Calculated properties

TiSiO4 in #216 / PBEsol+U (remark: doubtful) / harmonic mean of the directional hole effective masses 1.657 m_e